{"formula": "orthorhombic HfZrO₄", "sg": "Cmmm", "case": "Ti substituting for Zr", "xc": "DD-RSH-CAM", "shortest Ti–O bond length, q = -1 [Å]": 2.05, "off-center displacement of Ti (charge state -1) [Å]": 0.01, "shortest Ti–O bond length, q = -2 [Å]": 2.17, "off-center displacement of Ti (charge state -2) [Å]": 0.00}